{"formula": "Ag2BaF5", "sg": "C2/m", "xc": "hybrid DFT (HSE06)", "calculated bandgap energy [eV]": 0.00}